{"compound": "Ni5Pt", "space_group": "Cmmm", "method": "DFT-PBE", "electronic density of states near the Fermi level (within about 0.2 eV) [states/eV per atom]": 1.640, "spin polarization near the Fermi level [%]": -75.41, "largest on-site spin moment [μ_B]": 0.686}
{"compound": "NiCo2Si6", "space_group": "I4/mmm", "system": "+2.4% equibiaxial strain in (001)", "method": "DFT (LDA)", "electronic density of states near the Fermi level (within about 0.2 eV) [states/eV per atom]": 0.264}
{"compound": "Mo4N3", "space_group": "I4/mmm", "method": "DFT-PBEsol", "electronic density of states near the Fermi level (within about 0.2 eV) [states/eV per atom]": 0.877}
{"compound": "Zn2SrGe2", "space_group": "I4/mmm", "system": "+1% equibiaxial strain in (001)", "method": "DFT-PBE", "electronic density of states near the Fermi level (within about 0.2 eV) [states/eV per atom]": 0.234, "strain energy [meV/atom]": 1.156, "average in-plane normal stress (+ tensile, − compressive) [GPa]": 0.875}